We ran PBEsol on Li3LaSb2 [P-3m1, trigonal] (remark: without LO-TO splitting) and found that its highest zone-center phonon is 379 cm⁻¹. When WMo2C3 [Cm, monoclinic] is calculated with PBEsol, the density of states within about 0.2 eV of the Fermi level is 0.195 states/eV per atom, the shear modulus (Hill average) is 270.2 GPa, the Young's modulus (Hill average) is 656.9 GPa, the Drude plasma energy (mean over directions) is 3.946 eV, the resistivity times mean free path, ρλ (mean over directions) is 18.30 10⁻¹⁶ Ω m² and the Poisson's ratio (Hill average) is 0.216.